First-principles data

When the Ta5Mo2(001) surface in I4/mmm, tetragonal (11.4 Å thick film) is calculated with EAM (force field), the surface energy γ is 2.34 J m⁻².